Calculated properties

Within DFT-PBE, Cs2SrSn4 (I4/mcm) is found to have a theoretical bandgap of 0.00 eV.